We ran r²SCAN on RbHgCrF6 in No. 74 and found that its largest on-site spin moment is 2.850 μ_B.